{"compound": "Sc2HfIr9", "space_group": "#123", "system": "Cu_Ir (site 1 of 4), site fraction 1/18", "method": "r2SCAN+rVV10", "N(E) within ~0.4 eV of EF [states/eV per atom]": 0.813}
{"compound": "LiPd2", "space_group": "Fd-3m", "system": "Cu substituting for Li, 1 in 8", "method": "MS-PBEl", "N(E) within ~0.4 eV of EF [states/eV per atom]": 0.439}
{"compound": "Ti2Ru3IrAl2", "space_group": "#123", "system": "neutral V_Ti, 32 atoms per supercell", "method": "DFT (r2SCAN)", "N(E) within ~0.4 eV of EF [states/eV per atom]": 0.506}
{"compound": "La2IrSn8", "space_group": "Cmmm", "system": "Bi substituting for Sn (site 2 of 3), 1 in 24", "method": "hybrid DFT (HSE06)", "N(E) within ~0.4 eV of EF [states/eV per atom]": 0.375}
{"compound": "PdV2Te6", "system": "Ir_V in a sheet, site fraction 1/6", "method": "DFT (PBEsol)", "N(E) within ~0.4 eV of EF [states/eV per atom]": 0.595, "spin polarization near EF [%]": -5.32, "total spin magnetic moment of the cell [μB]": 1.946, "largest single-site spin moment (m_max) [μB]": 0.738}
{"compound": "A15 W3Si", "space_group": "Pm-3n", "system": "Ge substituting for Si, 25% Ge", "method": "DFT (r2SCAN)", "N(E) within ~0.4 eV of EF [states/eV per atom]": 0.414}
{"compound": "FePt6Pd", "space_group": "#123", "system": "neutral Pd_Fe, 32 atoms per supercell", "method": "BEEF-vdW", "N(E) within ~0.4 eV of EF [states/eV per atom]": 1.163, "spin polarization near EF [%]": -9.41, "total spin magnetic moment of the cell [μB]": 16.02, "largest single-site spin moment (m_max) [μB]": 3.238}
{"compound": "FeIr3", "space_group": "#221", "system": "Cu_Fe, site fraction 1/8", "method": "DFT (PBEsol)", "remark": "doubtful", "N(E) within ~0.4 eV of EF [states/eV per atom]": 1.148, "spin polarization near EF [%]": 9.94, "total spin magnetic moment of the cell [μB]": 6.119, "largest single-site spin moment (m_max) [μB]": 2.428}
{"compound": "NbW4MoC6", "space_group": "#187", "system": "neutral Mo_W (site 1 of 2), 48 atoms per supercell", "method": "DFT (PBEsol)", "N(E) within ~0.4 eV of EF [states/eV per atom]": 0.280}
{"compound": "NbIr", "space_group": "P4/mmm", "system": "In substituting for Nb, 1 in 16", "method": "r2SCAN+rVV10", "N(E) within ~0.4 eV of EF [states/eV per atom]": 0.739}
{"compound": "Ti5O", "space_group": "#15", "system": "neutral N_i, 36 atoms per supercell", "method": "DFT (PBEsol)", "N(E) within ~0.4 eV of EF [states/eV per atom]": 0.824}
{"compound": "ZrTi3N", "space_group": "#221", "system": "neutral Ti_Zr, 35 atoms per supercell", "method": "DFT (LDA)", "N(E) within ~0.4 eV of EF [states/eV per atom]": 0.990}